First-principles data

We ran r2SCAN with HSE06 band edges on Cl_{O} in rhombohedral LaAlO3 (remark: a further charge may be stable; this method missed its lab check) and found that its maximum stable charge state, q_max is 1 e and its lowest stable charge state is 0.00 e.
We ran HSE06 ΔSCF on r2SCAN+rVV10 geometries on a Si atom (in SiH2; bonded to 2 H, and to 2 O of the surface) of the adsorbed product of the step O-H* + O-SiH2I* → (O)2SiH2* + HI (earlier: SiH2I2 binds at O-H and loses I as HI) on SiO2 (amorphous, 4.1 surface OH per nm²) (coverage 0.69 per nm²) (remark: its lab check passed, but had no case like this; one small patch, and a learned potential made the glass; the surface is metastable, as it has a lower form; the product may have lower forms) and found that its binding energy E_b of the silicon 2p3/2 level with respect to the vacuum level of the surface without adsorbates (calibrated to one measured line) is 108.26 eV and its Si 2p3/2 chemical shift referenced to the substrate's own Si 2p3/2 line is -0.65 eV.
When Ta (Im-3m) (in tension along [110], other stresses relaxed) is calculated with r²SCAN, the true stress in tension at 1% strain is 1.82 GPa, the true stress in tension at 2.5% strain is 4.64 GPa, the true stress in tension at 5% strain is 8.64 GPa and the true stress in tension at 7.5% strain is 11.4 GPa.
When the reaction O(surface) + 2 HF(g) → 2 F(surface) + H2O(g) on pristine monoclinic ZrO2(-111) slab after swapping 3.0 O atoms per nm² for 2 F atoms each (1.33 nm² cell) is calculated with r2SCAN+rVV10 (remark: not checked against measurements), the average ΔE of reaction over the coverage range from zero to the present coverage is -2.36 eV and the coverage-averaged reaction energy, 1.5 nm⁻² → this coverage is -2.12 eV.